{"compound": "otherwise clean Si(001)-2×1 with in-plane strain ε∥ = +1.5%", "system": "reaction SiH2* → SiH* + H* (decomposition of an adsorbed fragment; the group's H moves to a surface Si atom that is bonded to its site) bridging neighbouring atoms of two dimers in one row (Si and Si), lateral cell area of 2.44 nm²", "method": "RPBE//r2SCAN+rVV10", "remark": "r2SCAN+rVV10 missed its lab check on barriers; a bare dimer is flat rather than buckled in some state; a state with two lone dangling bonds may have a lower, spin-polarized form; on this stretched face a flat dimer may be lower", "energy barrier [eV]": 0.82, "reverse activation energy [eV]": 0.68}
{"compound": "gaseous Si(NH2)(OMe)", "system": "name: amido(methoxo)silicon", "method": "r2SCAN-D4//ωB97X-D3(BJ)", "remark": "not checked against measurements", "vertical IE [eV]": 8.61, "AIE [eV]": 8.08}
{"compound": "Pt(acac)2(ad) → Pt(acac)(ad) + acac(ad) on the (111) face of platinum", "system": "acac: acetylacetonate", "method": "harmonic transition-state theory on rev-vdW-DF2", "remark": "this method missed its lab check on barriers; DFT didn't follow the whole path; the saddle is mainly another motion than the bond's breaking", "log10 k_f(200 °C) in s⁻¹": 4.3, "log10 k_f(300 °C) in s⁻¹": 6.1, "log10 k_f(400 °C) in s⁻¹": 7.5, "log10 of the reverse reaction rate per site in s⁻¹ at unit coverages and 300 °C": 8.3, "log10 of the reactive sticking probability at 300 °C": 0.0}
{"compound": "rutile-phase TiO₂ containing 1 Bi in place of Ti and 1 F in place of O per 8 formula units", "system": "most stable configuration found, cell and ions fully relaxed, Cm symmetry", "method": "HSE06 on r2SCAN+rVV10 geometries", "remark": "not checked against measurements", "theoretical energy gap [eV]": 2.92}
{"compound": "reaction NiCp2* → Ni(Cp)* + (Cp)* on Si-terminated NiSi2(111)", "method": "rev-vdW-DF2", "remark": "this method missed its lab check; DFT didn't follow the whole path", "activation barrier relative to the adsorbed reactant [eV]": 0.63, "apparent activation energy relative to the gas-phase reactant [eV]": -0.60}
{"compound": "gallium zinc oxide (amorphous, 1 Ga per 5 Zn)", "system": "Zn atom (neighbours O at 1.90, 1.92 and 1.94 Å; nearest metal Zn at 2.91 Å; 2.26 Å from the defect) at an O vacancy (charge +2; the missing O was bonded to 1 Ga and 3 Zn; nearest metals Zn at 2.3 Å, Zn at 2.4 Å, Ga at 2.7 Å, Zn at 2.7 Å and Zn at 3.2 Å)", "method": "r2SCAN", "remark": "such values missed their lab check; a learned potential made the glass", "⁶⁷Zn C_Q [MHz]": 50.6, "asymmetry η_Q of the quadrupole coupling tensor": 0.34}
{"compound": "single gas-phase pair of neutral Si and Cd atoms", "system": "most stable electronic state found within the spin-unrestricted approach", "method": "scalar-relativistic r2SCAN", "excess of α over β electrons at an interatomic distance of 0.2 Å": 2, "excess of α over β electrons at an interatomic distance of 0.25 Å": 2, "excess of α over β electrons at an interatomic distance of 0.3 Å": 2, "excess of α over β electrons at an interatomic distance of 0.35 Å": 0.00, "excess of α over β electrons at an interatomic distance of 0.4 Å": 0.00, "excess of α over β electrons at an interatomic distance of 0.45 Å": 0.00}
{"compound": "intermediate of the gas-phase ligand exchange Ni(CH2CHCH2)Cp + AlH3 → NiH(CH2CHCH2) + AlH2Cp", "system": "singlet state, old and new bonds both present", "method": "PBE0-D3(BJ)//ωB97X-D3(BJ)", "remark": "not checked against measurements", "enthalpy at 298 K with respect to the infinitely separated reactants [kJ mol⁻¹]": -92.2}